Simulation summary

Formula & Case & Method & Remark & Quadrupole coupling constant C_Q of ¹¹⁵In [MHz] & Asymmetry ηQ of the quadrupole coupling tensor \\
\hline
InGaZnO4 with an amorphous structure & In atom (bonded to 5 O; 3.90 Å from the defect) at interstitial H (charge -1; as a hydroxyl; nearest metals Zn at 2.3 Å, Ga at 2.3 Å, Ga at 2.5 Å, Ga at 2.6 Å and Zn at 2.9 Å) & r²SCAN & such values missed their lab check, which had only other elements; a learned potential made the glass; it may ionize in a larger cell; metals trap two of the electrons, and in HSE06 such forms are almost never as stable as charge +1 & 299 & 0.63 \\